First-principles data

rhenium ditelluride, (001)-cut slab, thickness t ≈ 13 Å
functional: DFT-PBEsol
work function: 4.62 eV

MgScIr₂Ga₂, (112̄0)-cut slab, thickness t ≈ 9 Å
functional: DFT-HSE06
work function: 4.39 eV

Co3GaAl2 (P4/mmm), (110) surface, 8.0 Å film
functional: DFT (LDA)
work function: 5.11 eV

(110)-oriented Y₂PtIn surface (P4/mmm, tetragonal), film 7.5 angstroms in thickness
functional: DFT-PBEsol
work function: 3.56 eV